Calculations on the band of the bend of OH bonded to Si (mixed with the Si-O stretch of OH bonded to Si; motion of the slab's own bonds; one mode per cell) at the reacting site before the step O-H* + Hf(MeCp)2Me(OMe) → O-Hf(MeCp)2Me* + MeOH on SiO2(101) (α-cristobalite, 4.9 single silanols/nm²) (slab model with a cell area of 1.6 nm²) with rev-vdW-DF2 (remark: not checked against measurements) yield an infrared intensity per cell for polarization perpendicular to the surface of 17 km/mol.